[HSE06] TaNbPd6 (P-6m2), +2% biaxial strain in the (11-20) plane, other dimensions held: DOS within ~0.2 eV of EF = 0.392 states/eV per atom